r²SCAN gives an In atom (with a share of the trapped electrons; neighbours O at 2.14, 2.20, 2.30 and 2.36 Å; nearest metal In at 2.93 Å; 2.85 Å from the defect) at interstitial H (charge -1; as a hydroxyl; nearest metals Ga at 2.5 Å, In at 2.7 Å, In at 2.9 Å, In at 2.9 Å and Zn at 3.0 Å) in InGaZnO₄ in the amorphous phase (remark: a learned potential made the glass; it may ionize in a larger cell; metals trap two of the electrons, and in HSE06 such forms are almost never as stable as charge +1; includes a lasting rearrangement of the glass) a gain ΔN_s in sphere-integrated s-state occupation, referenced to the same atom in the defect-free system of 0.22.